* indium vanadate (space group Pbcn, no. 60): DFT (r2SCAN) density 5.65 g/cm³, energy above competing phases 57 meV/atom, cohesive energy 5.28 eV/atom; vs measured: InVO4 (phase not stated): density = 4.61 g/cm³ (crystalline phase)
* BaCdPF (space group P6_3mc, no. 186): DFT (r2SCAN) formation energy -1.96 eV/atom
* Cr (space group Im-3m): DFT (r2SCAN) net magnetic moment 0.00 μB/atom
* WRe2CN (space group R3m): DFT (r2SCAN) formation energy -0.08 eV/atom
* Co3Ni3C (space group P-3m1), double counting: fixed, bands: pbesol, kelvin: 600: PBEsol+DMFT at 600 K with a fixed double counting, paramagnetic mass enhancement by DMFT 2.18, electronic heat capacity coefficient γ by DMFT, per formula unit 95.4 mJ/(mol K²), paramagnet's largest lasting local moment along one axis by DMFT 0.92 μB, largest instantaneous local moment along one axis by DMFT 1.65 μB
* Nb3InBi (space group Cmce, no. 64): r2SCAN+rVV10 formation energy -0.05 eV/atom
* orthorhombic calcium metaplumbate: r2SCAN+rVV10 shear modulus 59 GPa, Young's modulus 154 GPa
* Ca2Fe3O7 (space group P2_1, no. 4): DFT (r2SCAN) largest atomic moment 3.62 μB, magnetisation 0.00 T, lead of parallel spins over the best other order -181 meV per magnetic atom